{"compound": "gas-phase reaction CoCl2(AsH3) → CoCl2 + AsH3", "method": "PBE0-D3(BJ)", "Co-L bond length in the reactant (L = leaving ligand, bound through As) [angstrom]": 2.511, "total bond order to the leaving ligand (Wiberg-Mayer analysis)": 0.35, "compliance-based force constant of the bond that breaks [N/m]": 63, "Bader charge of the leaving ligand in the reactant [e]": 0.18, "electronic dissociation energy with fragments kept at their geometries in the reactant [kJ/mol]": 82}